First-principles data

Formula; System; Functional; Remark; log10 of the net turnover frequency in s⁻¹ at 150 °C, neglecting competing reactions; log10 of the net turnover frequency in s⁻¹ at 250 °C, neglecting competing reactions; log10 of the net turnover frequency in s⁻¹ at 350 °C, neglecting competing reactions; log10 of the net turnover frequency in s⁻¹ at 450 °C, neglecting competing reactions
amorphous HfO2 with 6.7 OH/nm², functionalized by O-H* + MoOF4 → O-MoOF3* + HF; reaction MoOF3* + H2 → MoHF3(OH)*, 1.19 nm² cell, gas at 10 Pa; transition-state theory on r2SCAN+rVV10; "not checked against measurements; one patch of a glass that a learned potential made; the precursor's own reaction is doubtful; the product can fall back, so it assumes a further step that takes 1 s; with estimated vibrations"; -19.1; -17.3; -16.2; -15.3